compound  symmetry  system  theory  remark  result
an O vacancy in amorphous InGaZnO4 of low density (4.75 g/cm³)  -  168-atom sample no. 1, Fermi level at the conduction band minimum, against ½O2  HSE06  a learned potential made the glass; not checked against measurements  formation energy of the most stable site plus percolation barrier for migration, charge +2 4.37 eV
RhSi (rhodium monosilicide)  Pnma, orthorhombic  Rh-rich by 0.2 at.%  PBEsol + transition-state theory with r2SCAN vibrations  the same calculation in r2SCAN missed its lab check on diffusion in compounds; a lower path may exist  Arrhenius activation energy of the a-axis net-transport diffusion coefficient (not the tracer one) of Rh at 300 °C 1.80 eV; log10 of the mass-transport (non-tracer) diffusion coefficient of Rh along the a axis in cm²/s at 100 °C -30.4; log10 of the mass-transport (non-tracer) diffusion coefficient of Rh along the a axis in cm²/s at 300 °C -21.9; log10 of the mass-transport (non-tracer) diffusion coefficient of Rh along the a axis in cm²/s at 400 °C -19.5
otherwise H-covered 4H-SiC(0001)  -  reaction CH3* → CH2* + H* (decomposition of an adsorbed fragment; the group's H moves to a surface Si atom that is two bonds from its site) at two neighbouring top atoms (Si-CH3 and bare Si), 0.98 nm² cell  r2SCAN+rVV10  -  H-Si bond length of the newly formed bond in the product 1.49 Å
Si₃N₄ on polar-face GaN  -  Si atom (bonded to 4 N at 1.69 to 1.80 Å; 2.0 Å into the amorphous Si3N4 from the interface at the N face (000-1) of GaN) in a stack  HSE06  one small model of the interface  IAO-derived net atomic charge q(Si) in the ground state 1.42 e
MoOF₂ → MoOF + F (gas phase)  -  -  B2GP-PLYP-D3(BJ)//ωB97X-D3(BJ)  not checked against measurements  D_0 5.54 eV
tetragonal (P42/nmc) Hf₀.₅Zr₀.₅O₂ doped with W on 12.5% of the cation sites and charge-compensating vacancies on 6.25% of the cation sites  -  0 GPa, Zr₁₄Hf₁₂W₄O₆₄ quasirandom supercell, single configuration  HSE06 on r2SCAN+rVV10 geometries  not checked against measurements; the polar phase is strongly distorted; the tetragonal cell is distorted, and is tetragonal only on average  highest occupied level relative to that of the polar Pca2_1 phase, aligned at the anions -0.11 eV; lowest unoccupied level relative to that of the polar Pca21 phase, aligned at the anions 0.01 eV
the gas-phase reaction Pd(PMe3)4 → Pd(PMe3)3 + PMe3  -  -  a collision-limit estimate on r2SCAN-D4//PBE0-D3(BJ)  not checked against measurements; at the collision or kT/h limit  upper limit of log10 k∞ (k∞ in s⁻¹) at 300 °C 13.1
rock-salt zirconium mononitride  -  oxygen substituting for nitrogen  RPBE  not checked against measurements  elastic dipole P, with P_ij = P δ_ij (positive for expansion of the host) 1.0 eV
gaseous Ni(OMe)  -  name: methoxonickel  binary-encounter-Bethe (BEB) theory on Hartree-Fock orbitals with an ωB97M-V threshold  not checked against measurements; Hartree-Fock's electronic state may differ from DFT's  Maxwell-averaged electron ionisation rate coefficient ⟨σv⟩ at T_e = 2 eV 4.2e-16 m³/s; Maxwell-averaged electron ionisation rate coefficient ⟨σv⟩ at T_e = 3 eV 2.4e-15 m³/s; Maxwell-averaged electron ionisation rate coefficient ⟨σv⟩ at T_e = 5 eV 1.2e-14 m³/s; Maxwell-averaged electron ionisation rate coefficient ⟨σv⟩ at T_e = 10 eV 5.6e-14 m³/s
gaseous SiH3(Me-amd)  -  name: (N,N'-dimethylacetamidinato)silane  ωB97X-D3(BJ)  -  ZPE correction 4.316 eV
RuO3(OH) adsorbed on Ru(10-11)  -  -  RPBE//rev-vdW-DF2  the same calculation in rev-vdW-DF2 missed its lab check; a bond is so stretched that an adsorbate may be little more than its pieces  formation energy relative to Ru(s), H₂O(g) and H₂(g) 1.26 eV
gas-phase CO⁺ formation via e⁻ + Mn(OH)(CO)₃ → Mn(OH)(CO)₂ + CO⁺ + 2e⁻  -  -  PBE0-D3(BJ)//ωB97X-D3(BJ)  not checked against measurements; a ground state's spin is unsure  thermochemical threshold at 0 K 15.11 eV
organosilicate glass (SiCOH) with two methyl groups to three Si (modelled as Si27C18O45H54)  -  reaction Si-O + NH3 → Si-NH2 + H-O of one molecule with one Si-O bond, at one 1.61 Å bond picked as typical, with the attacked Si bonded to 4 O, and the leaving O to 2 Si at an angle of 145° to the bond  r2SCAN+rVV10  barely checked against measurements; the glass is a bond-switching model; probably about 0.2 eV too low, to judge by coupled cluster on molecules  energy of the transition state with respect to the separated reactants (free molecule and glass) 1.59 eV; activation energy relative to the molecule's lowest-energy state next to the bond 2.00 eV
non-crystalline Ga-Zn oxide of metal composition Ga:Zn = 2:1  -  Ga atom (bonded to 4 O; 2.77 Å from the defect) at an O vacancy holding one H (charge +1; as H on metal; the missing O was bonded to 2 Ga and 1 Zn; nearest metals Ga at 1.8 Å, Zn at 2.2 Å, Ga at 2.8 Å, Ga at 3.1 Å and Ga at 3.3 Å)  r2SCAN  such values missed their lab check; a learned potential made the glass  gallium-71 quadrupolar coupling C_Q 27.2 MHz; EFG tensor asymmetry 0.26
amorphous 1:3:2 indium-gallium-zinc oxide  -  O atom (neighbours Ga at 1.85 Å (which has 4 O), Ga at 1.96 Å (5 O), In at 2.17 Å (4 O); 3.23 Å from the defect) at an O vacancy (charge +1; the missing O was bonded to 2 In and 2 Zn; nearest metals In at 2.0 Å, Zn at 2.1 Å, Zn at 2.3 Å, In at 2.8 Å and Zn at 3.2 Å)  r2SCAN  not checked against measurements; a learned potential made the glass; this form is never the stable one in HSE06  ¹⁷O Fermi contact term -63.9 MHz; smallest-magnitude principal value of the ¹⁷O hyperfine tensor -47.6 MHz; ¹⁷O HFC tensor principal value of intermediate magnitude -47.8 MHz; ¹⁷O hyperfine principal value (largest in magnitude) -96.4 MHz
clean Al(100) surface after uptake of 18.9 F atoms/nm²  -  1.27 nm² surface cell  r2SCAN+rVV10  a rebuilt layer, which a real surface needn't reach  mean q_Bader(Al) before modification, lifted surface Al bonded to 6 added F atoms 0.00 e; post-modification mean Bader charge, lifted surface Al bonded to 6 added F 2.65 e; avg. d(Al–Al) of intact backbonds before modification (lifted surface Al bound to 6 added F) 2.820 Å; avg. d(Al–Al) of intact backbonds after modification (lifted surface Al bound to 6 added F) 3.120 Å
gaseous IrMe⁺  -  quartet, cation of: methyliridium  B2GP-PLYP-D3(BJ)//ωB97X-D3(BJ)  the doublet is spin-contaminated, so the true gap may differ much  electronic energy difference E(doublet) − E(quartet) 0.48 eV
gas-phase reaction [Li(OH)]2 → 2 Li(OH)  -  -  PBE0-D3(BJ)  not checked against measurements  ΔH_diss(298 K) 257.4 kJ/mol; entropy of reaction at 298 K and 1 bar 143 J/(mol K)
benzotriazole adsorbed on bare α-MoO3(010)  -  undissociated, 0.77 molecules/nm²  r2SCAN+rVV10  the gap nearly closes, so it's sensitive to the cell and method  surface distortion energy 0.01 eV; adsorbate deformation energy 0.00 eV; E_int between the deformed adsorbate and surface -0.45 eV; non-local van der Waals contribution to the adsorption energy -0.31 eV
polar o-ZrO₂ with 6.25% of the cations replaced by Ge  -  (001) film under -2% biaxial strain, one quasirandom Zr₃₀Ge₂O₆₄ supercell, lowest of the unconstrained polarization-reversal paths found, 32 f.u. reversed  HSE06 on r2SCAN+rVV10 geometries  not checked against measurements; the path passes a structure below both polar states  energy barrier to polarisation reversal, ΔE_b 4.8 meV per formula unit
amorphous Al₂O₃ with 7.2×10¹⁴ OH/cm²  -  MoO2Cl2 adsorbed on a full inhibitor layer of ethanethiol (bound by EtSH + OH* → C2H5S* + H2O; 4.5 per nm²), less one molecule per cell,, 1.11 nm² supercell  transition-state theory on r2SCAN+rVV10  not checked against measurements; one patch of a glass that a learned potential made; the slab has a lower form; with estimated vibrations  Arrhenius activation energy of molecular desorption at 400 °C 1.17 eV; log10(ν_des / s⁻¹) for desorption of the intact molecule at 400 °C 18.2; log10 of the rate coefficient for molecular desorption in s⁻¹ at 250 °C 6.9; log10 of the rate coefficient for molecular desorption in s⁻¹ at 400 °C 9.4; log10 of the rate coefficient for molecular desorption in s⁻¹ at 550 °C 11.0
gaseous RuH4⁻  -  anion of: ruthenium tetrahydride  ωB97M-V//ωB97X-D3(BJ)  -  GS spin multiplicity 2
gaseous W(CO)(N2)⁻  -  doublet, anion of: carbonyl(dinitrogen)tungsten  PBE0-D3(BJ)//ωB97X-D3(BJ)  -  electronic spin-state splitting E_quartet − E_doublet 0.27 eV
gaseous (1,5-cyclooctadiene)(ethylcyclopentadienyl)iridium (Ir(EtCp)(cod))  -  C atom (bonded to H, 2 C and Ir; C-C 1.43 Å, C-Ir 2.24 Å; one of 2 alike), free gas-phase molecule  HSE06 ΔSCF on r2SCAN+rVV10 geometries  its lab check passed, but lacked some of these elements  C 1s core-electron binding energy (CEBE) relative to vacuum after calibration to a single measured line 290.02 eV; E_B(C 1s) − E_B(C 1s of C bonded to 4 H in gas-phase CH₄) -0.82 eV